First-principles data

| Crystal | Space group | Case | observed | Functional | Result |
|---|---|---|---|---|---|
| BaSrTi2O6 (BST50) | No. 225 | - | Ba0.5Sr0.5TiO3 (alloy, Pm-3m): electronic permittivity = 5.43 (298 K, square of refractive index, film deposited at 25% OMR, refractive index squared), refractive index = 2.45 (film, at 470 nm, 298 K) | GGA-PBE | relative permittivity εr (electronic contribution, averaged over directions) 6.559; orientationally averaged refractive index in the long-wavelength limit 2.561; double refraction (ne − no) 0.000 |
| NaCl-type lutetium monoselenide(110) slab | - | 5.9 Å thick film | - | GGA-PBEsol | surface energy γ 0.96 J m-2 |